Computed values

## Sn3Pb5Se8 in P2/m, neutral Se vacancy (site 3 of 5), 32-atom cell
PBEsol results
maximum local spin moment: 0.005 μB